First-principles data

Q: What does LAK on r2SCAN geometries give for an O atom (bonded to 3 Ga at 1.85 to 1.87 Å) in Ga2O3 with an amorphous structure (quenched structure 4, no defects) (remark: such values missed their lab check; a learned potential made the glass)?
A: The C_Q(¹⁷O) is 5.75 MHz.

Task: estimate the scalar-relativistic CCSD(T) result for an isolated pair of neutral Cl and Nb atoms (lowest electronic state found, spin-unrestricted) (remark: less sure, as one determinant describes the pair poorly; unlike r2SCAN's).
Answer: net number of unpaired spins at a separation of 1.6 Å 2 and net number of unpaired spins at a separation of 1.8 Å 2

Task: estimate the RPBE at r2SCAN's lattice result for the hydrogen–vacancy complex (H_i–V_O) in bixbyite indium(III) oxide (charge +1, C1 symmetry, local vibrational mode: the highest of 3) (remark: the H fills the vacancy).
Answer: mode frequency (harmonic) 1069 1/cm

Task: estimate the PBEsol on HSE06 geometries result for a nitrogen substitutional on oxygen (N_O) in rock-salt magnesium oxide (charge +2, spin 1/2, about C2v symmetry, nucleus: Mg with 5 O at 2.01 to 2.11 Å and 1 N at 2.33 Å, 2.33 Å from the atom with the most spin, mean of 2 alike) (remark: this charge is never the stable one).
Answer: ²⁵Mg NQCC 4.36 MHz and ∫(ρ↑ − ρ↓) dV over the atom's Voronoi cell 0.021 electrons

Q: What does r2SCAN give for Mg on Zr's site next to a vacancy of O in monoclinic ZrO2 (space group P21/c) (charge 0, on the O site with 3 Zr at 2.05 to 2.16 Å)?
A: The net Bader charge of one oxygen atom located 3.2 Å from the center of the defect, for the higher-valued of 2 kinds of site there is -1.31 e, the net atomic charge from Bader analysis for one Zr atom 3.2 Å from the center of the defect is 2.66 e, the net atomic charge from Bader analysis for one Zr atom 3.3 Å from the center of the defect is 2.60 e, the net atomic charge from Bader analysis for one O atom 3.4 Å from the center of the defect is -1.36 e, the avg. Bader charge (2 O sites, 3.5 Å from defect center) is -1.35 e and the net atomic charge from Bader analysis for one O atom 3.6 Å from the center of the defect is -1.31 e.

Task: estimate the PBEsol result for a 6-atom nickel nucleus on the clean distorted cubic TaN(100) surface (lowest-energy structure lying parallel to the surface) (remark: a soft, vacancy-free slab, unlike the real crystal; the flat form isn't level).
Answer: minimum Ni-Ni interatomic distance in the cluster 2.29 Å, distance to the nearest surface N atom 1.85 Å, total Bader charge of the cluster -0.98 e, Hirshfeld net spin population N↑ − N↓ of the cluster 0.0 Bohr magnetons and binding energy of the cluster to the surface, relative to the free cluster in the same frozen geometry (positive if bound) 11.86 eV

Q: What does rev-vdW-DF2 give for B2 ruthenium monosilicide?
A: The minimum Ru-Ru distance is 2.931 Å, the d_min(Ru-Si) is 2.538 Å and the minimum Si-Si distance is 2.931 Å.

Q: What does HSE06 on r2SCAN geometries give for an O atom (bonded to 2 In and 2 Ga; 2.59 Å from the defect) at an O vacancy holding two H (charge 0; as two H on metals; the missing O was bonded to 3 In and 1 Zn; nearest metals Zn at 1.9 Å, In at 2.2 Å, In at 2.2 Å, In at 2.3 Å and Zn at 3.0 Å) in InGaZnO4 with an amorphous structure (remark: such values missed their lab check; a learned potential made the glass; the sign means little, as η is near 1)?
A: The C_Q(¹⁷O) is 2.52 MHz.